First-principles data

BaAu3Ni2 (P6/mmm); r2SCAN meta-GGA; ΔHf -0.26 eV atom⁻¹
Sn2MoSe2Te4 (P3m1); rev-vdW-DF2; ΔHf -0.13 eV atom⁻¹
CdLa2MnO6 (R-3); rVV10; ΔHf -2.68 eV atom⁻¹
GeSb2S2Te2 (Imm2); GGA-PBEsol; ΔHf -0.09 eV atom⁻¹